Computed values

[PBEsol ΔSCF on r²SCAN+rVV10 geometries] clean In2O3(111) (bixbyite, space group Ia-3), surface O atom (bonded to 3 In, and to Si of the adsorbate; 0.2 Å above the adsorbate-free surface's top heavy atom) beside reacted SiH2I2 (split into H2ISi (on O) and I (on In)), coverage 0.56 × 10¹⁴ cm⁻² (remark: its lab check passed, but had no case like this; other products may be lower): binding energy E_b of the oxygen 1s level with respect to the vacuum level of the surface without adsorbates (calibrated to one measured line) = 536.75 eV, O 1s CLS relative to the substrate component = 1.64 eV
[PBEsol ΔSCF on r²SCAN+rVV10 geometries] β-Si3N4(0001) surface with 6.0 OH and 6.0 NH groups per nm², surface O atom (bonded to Si, and to W of the adsorbate; accepting 2 H bonds from N; 0.1 Å below the adsorbate-free surface's top heavy atom) beside intact adsorbed WF6, coverage 0.67 × 10¹⁴ cm⁻² (remark: its lab check passed, but had no case like this; the surface is metastable, as it has a lower form; a bond of the surface opens): binding energy E_b of the oxygen 1s level with respect to the vacuum level of the surface without adsorbates (calibrated to one measured line) = 537.16 eV
[PBEsol ΔSCF on r²SCAN+rVV10 geometries] clean Cu(111) surface, O atom (bonded to 3 Cu of the surface) of the adsorbed product of the step OH* → O* + H* (earlier: OH is adsorbed alone), coverage 1.14 × 10¹⁴ cm⁻² (remark: the product may have lower forms): E_B(O 1s) (E_F = 0, calibrated to one experimental line) = 529.00 eV
[PBEsol ΔSCF on r²SCAN+rVV10 geometries] OH-terminated amorphous InGaZnO4 (6.9 OH nm⁻²), surface O atom (bonded to Ga and In; accepting an H bond from N; 0.4 Å below the adsorbate-free surface's top heavy atom) beside reacted SiH2(NEt2)2 (turned into C8H23N2Si (with H from the slab, on Ga and O)), coverage 0.43 × 10¹⁴ cm⁻² (remark: its lab check passed, but had no case like this; one small patch, and a learned potential made the glass; the surface is metastable, as it has a lower form; other products may be lower): binding energy E_b of the oxygen 1s level with respect to the vacuum level of the surface without adsorbates (calibrated to one measured line) = 534.29 eV, O 1s CLS relative to the substrate component = -0.35 eV